First-principles data

B4-type AlN with 8.33% of its cation sites occupied by Y, columnar dopant ordering along the c axis, fully relaxed Al44Y4N48 supercell by r2SCAN+rVV10 → density ρ 3.522 g/cm³, effective polar phonon wavenumber perpendicular to c 634 cm⁻¹, effective polar optical phonon frequency parallel to the c axis 576 cm⁻¹
N in place of O at the 180° domain wall on (100) in polar orthorhombic (Pca21) Hf0.5Zr0.5O2, with the tetragonal pattern reversed and the polar layers in register, cations ordered in planes that alternate along c, charge -1, defect at (0.25, 0.25, 0.25) of the non-polar parent's cell, 4-fold O site, one defect per 51 Å² of wall by r2SCAN+rVV10 → shortest N bond length at the most stable site at the domain wall 2.08 Å, Bader charge of N at its most stable site at the domain wall -1.70 e, shortest bond length of N in the energetically favoured domain 2.08 Å, QTAIM (Bader) net charge of N in its favored domain -1.70 e
amorphous In-Ga-Zn-O (In:Ga:Zn = 2:1:1), Ga atom (with a share of the trapped electrons; neighbours O at 1.84, 1.89 and 1.95 Å; nearest metal Zn at 2.37 Å; 2.61 Å from the defect) at an O vacancy holding one H (charge -1; as H on metal; the missing O was bonded to 3 In and 1 Ga; nearest metals In at 1.8 Å, In at 2.4 Å, Ga at 2.6 Å, In at 3.5 Å and In at 3.6 Å) by r²SCAN (remark: such values missed their lab check; a learned potential made the glass; it may ionize in a larger cell; metals trap two of the electrons, and in HSE06 such forms are almost never as stable as charge +1; includes a lasting rearrangement of the glass) → C_Q(⁷¹Ga) -22.2 MHz, electric-field-gradient (EFG) asymmetry η 0.45
wurtzite Al0.75Sc0.25N with Zr on 6.25% of the cation sites and compensating vacancies on 2.08% of the cation sites, stress-free, one quasi-random Al32Sc12Zr3N48 cell by r2SCAN+rVV10 → mean basal-plane Born effective charge of Al (⊥ c) 2.65 e, Z*33(Al), mean, with axis 3 along c 2.76 e, mean basal-plane Born effective charge of Sc (⊥ c) 3.01 e, Z*33(Sc), mean, with axis 3 along c 3.37 e, mean basal-plane Born effective charge of Zr (⊥ c) 3.87 e, Z*33(Zr), mean, with axis 3 along c 4.64 e